Computed values

| Compound | Symmetry | System | Method | Result |
|---|---|---|---|---|
| niobium disilicide (NbSi2) | No. 180 | randomly distributed Nb vacancies, 5.8 per 100 lattice sites, or 17% of the Nb sites | DFT-PBEsol | minimum Nb–Nb nearest-neighbor distance 3.14 Å; d_min(Nb–Si) 2.48 Å; minimum Si–Si nearest-neighbor distance 2.40 Å |
| niobium trialuminide (Al3Nb) | No. 139 | randomly distributed Nb vacancies, D022 structure, 6.2 per 100 lattice sites, or 25% of the Nb sites | DFT-PBEsol | minimum Nb–Nb nearest-neighbor distance 3.74 Å; d_min(Nb–Al) 2.67 Å; minimum Al–Al nearest-neighbor distance 2.64 Å |